DFT results

formula; case; functional; remark; ⁶⁷Zn quadrupolar coupling constant C_Q [MHz]
low-density amorphous InGaZnO₄ (5.53 g/cm³); "Zn atom (bonded to 4 O; to 5 O without the defect; 2.64 Å from the defect) at an O vacancy (charge 0; the missing O was bonded to 1 In, 1 Ga and 2 Zn; nearest metals Ga at 1.6 Å, Zn at 1.8 Å, In at 2.2 Å, Zn at 2.6 Å and Ga at 3.5 Å)"; LAK on r²SCAN geometries; "such values missed their lab check; a learned potential made the glass"; -14.2